the reaction MoO2Br2(g) + 3/2 HCHO(g) → Mo(s) + 3/2 CO2(g) + 2 HBr(g) + 1/2 H2O(g) by optB88-vdW//rev-vdW-DF2 (remark: this method missed its lab check, putting depositions too far uphill) => electronic energy of reaction 0.39 eV, Gibbs free energy of reaction at 200 °C and 1 bar partial pressure of each gas -0.46 eV, Gibbs free energy of reaction at 300 °C and 1 bar partial pressure of each gas -0.62 eV, Gibbs free energy of reaction at 400 °C and 1 bar partial pressure of each gas -0.78 eV
Ru(CH2CHCHCH2)(PhEt) adsorbed on Ru(0001) precovered with 10.1 H per nm², 1.59 nm² cell, PhEt: ethylbenzene by r²SCAN+rVV10//rev-vdW-DF2 (remark: the same calculation in rev-vdW-DF2 missed its lab check on clean surfaces; the search may have missed a lower arrangement of the layer) => adsorption energy ΔE_ads (exothermic negative) -3.29 eV, adsorption energy difference from the bare surface (positive if weaker) 0.63 eV
InGaZnO4 with an amorphous structure, O atom (bonded to 1 In, 1 Ga and 2 Zn; to 1 In, 1 Ga and 1 Zn without the defect; 3.08 Å from the defect) at an O vacancy holding two H (charge 0; as two H on metals; the missing O was bonded to 1 Ga and 2 Zn; nearest metals Zn at 1.5 Å, Zn at 2.7 Å, Zn at 2.8 Å, Zn at 3.5 Å and Ga at 3.5 Å) by r2SCAN (remark: such values missed their lab check; a learned potential made the glass; the structure isn't a minimum in HSE06; includes a lasting rearrangement of the glass; the sign means little, as η is near 1) => oxygen-17 quadrupolar coupling C_Q 2.99 MHz, electric field gradient asymmetry parameter 0.93
3C-SiC (F-43m), P on C's site, charge +1, no free-carrier scattering, 1e20 defects/cm³ by HSE06 (partly with r²SCAN force constants) + T-matrix and Boltzmann transport (remark: the same calculation in r2SCAN missed its lab check on dopants that give free carriers; the defect's scattering is probably a little low; may not be converged in the phonon mesh) => phononic thermal conductivity k_ph at 200 K 550 W/mK, phononic thermal conductivity k_ph at 400 K 248 W/mK, phononic thermal conductivity k_ph at 600 K 165 W/mK
diamond cubic Si (Fd-3m, cubic), substitutional thallium, charge 0, spin 1/2, about C3v symmetry, nucleus: Si with 4 Si at 2.35 to 2.36 Å, 3.71 Å from the atom with the most spin, mean of 3 alike by PBEsol on HSE06 geometries (remark: probably depends on the cell's size; the isotropic part lacks core polarization) => ²⁹Si isotropic hf coupling (A_xx + A_yy + A_zz)/3 -6.92 MHz, silicon-29 dipolar hyperfine coupling constant (A∥ − A_iso)/2 -3.47 MHz
low-cristobalite SiO2(101) with 4.9 single silanol groups per square nanometre, reaction O-H* + SiHCl3 → O-SiHCl2* + HCl (first ligand exchange), 1.63 nm² supercell by transition-state theory on rev-vdW-DF2//r²SCAN+rVV10 (remark: r2SCAN+rVV10 missed its lab check on barriers) => log₁₀ of the rate of crossing the barrier from the gas, per free site, in s⁻¹, at p = 1 Torr and T = 100 °C -5.7, log₁₀ of the rate of crossing the barrier from the gas, per free site, in s⁻¹, at p = 1 Torr and T = 200 °C -4.4, log₁₀ of the rate of crossing the barrier from the gas, per free site, in s⁻¹, at p = 1 Torr and T = 300 °C -3.5, log₁₀ of the rate of crossing the barrier from the gas, per free site, in s⁻¹, at p = 1 Torr and T = 400 °C -2.9, log₁₀ of the first-order rate constant for reaction from the adsorbed state, in s⁻¹, at 100 °C 1.1, log₁₀ of the first-order rate constant for reaction from the adsorbed state, in s⁻¹, at 200 °C 3.3
Cl substituting for Ti at the metastable form of the coincidence interface of C54 TiSi2(001) with N-terminated wurtzite AlN(000-1), substituting for Ti 1.1 Å from the interface plane, one solute atom per 0.79 nm², matched at 4:9 surface cells, rotated by 0.1°, AlN strained by 2.5% and 1.9%, with a the shortest axis and c the longest by r2SCAN (remark: not checked against measurements; an idealized interface, with no sites tried inside the AlN; the clean interface may be only metastable) => solute segregation energy, referenced to a substitutional site in bulk TiSi2 (negative values favour segregation) -4.25 eV
Ru in place of one Cu atom 3.6 Å below the Cu(100) surface by RPBE on rescaled rev-vdW-DF2 geometries (remark: the same calculation in rev-vdW-DF2 missed its lab check on pure metals) => Ru-for-Cu substitution energy vs. solid ruthenium and copper 0.97 eV, E_seg (vs. equivalent site 5.4 Å deep, negative when this site is preferred) 0.03 eV